Q: What does DFT-HSE06 give for NbNi2Al in P4/mmm?
A: The c13 is 150.4 GPa, the c33 is 278.5 GPa, the c44 is 127.7 GPa, the ν (Hill average) is 0.304, the longitudinal acoustic velocity (polycrystalline average) is 6.317 km s⁻¹ and the polycrystalline transverse sound velocity is 3.354 km s⁻¹.